First-principles data

Formula; Space group; Case; Method; Remark; Calculated band gap [eV]; measured
In2NAs; Pmn21, no. 31; under biaxial strain of +1.2% in the (001) plane; PBE0; doubtful: the step to a band edge, which was taken from another method's bands, may not hold here; 0.00; -
SrCaH4; Pmn21; -; r²SCAN; -; 3.47; -
ThNi2; P6/mmm; on the lattice of ThCu2; r²SCAN; -; 0.00; -
Fe3Pt; P4/mmm; on the lattice of Fe3Co; r²SCAN; -; 0.00; -
SnO2; P6222; -; HSE06@PBE; -; 3.46; SnO2 (phase not stated): band gap 3.6 eV (bulk, approximate)
SnSb2Te4; -; two-dimensional structure, in-plane strain: +1.5%, biaxial; LDA; -; 0.53; -
Ta2WRu; P4/mmm, no. 123; -; PBE; -; 0.00; -
CuAu-I GaAlAs2; -; -; HSE06@PBE; -; 1.58; -